Heusler NbCo2Al(1 1 0) surface (Fm-3m, #225), 6.3 Å film by HSE12s → net magnetization 0.61 μB/atom
ordered SrCuSb0.5As0.5 (Imma, #74) by r2SCAN meta-GGA → mean Sb–neighbor distance (4 nearest neighbors) 2.812 Å
Ba2CuGa7 (Cmm2, #35), In on the Ga site (InGa) (site 2 of 5), 1 in 21 by vdW-DF3-opt2 (remark: doubtful) → mean density of states in a window of roughly ±0.4 eV centred on E_F 0.360 states/eV per atom
MoSi2C3 (P63mc, #186) by optB88-vdW → mean density of states in a window of roughly ±0.4 eV centred on E_F 0.314 states/eV per atom
Hf3Pt2PdZnIn2, (010) slab, about 13 Å thick ({10-10} on the underlying hexagonal axes), with Cd for the outermost In by r2SCAN meta-GGA → WF 4.23 eV
Ti2IrO5 (C2/m, #12) by r2SCAN meta-GGA → lattice parameter a 9.805 Å, lattice parameter b 3.954 Å, c lattice constant 9.756 Å
lead(II) oxide (P63mc, #186), free-standing 2D crystal, 2 layers by HSE06 hybrid DFT (remark: doubtful) → ionisation energy 4.93 eV
Rb2K2OBr2 (I4/mmm) by MACE-MPA-0 (machine-learned potential) → bulk modulus B_0 15 GPa